LiMgIn2Br5 [Cmc21]
functional: r²SCAN+rVV10
E$_{hull}$: 35 meV atom⁻¹
energy of cohesion: 3.04 eV atom⁻¹
mass per unit volume: 4.25 g/cc

Rb$_{2}$HgZrCl$_{6}$ [No. 148]
functional: r²SCAN+rVV10
hole effective mass m$_{h}$* in the (001) plane: 1.7 mₑ
c-axis hole mass m$_{h}$,c: 2.5 mₑ